Simulation summary

O dangling bond (backed by one Si) with added H near the interface of amorphous SiO2 on monolayer MoS2, d_int = 0.7 Å (in a-SiO₂, from interface #2) / HSE06+D3(BJ) (remark: one site in one model; shallow levels aren't counted; a lower structure may be missing) / equilibrium defect charge for any Fermi-level position within the band gap of monolayer MoS₂: 0.00 e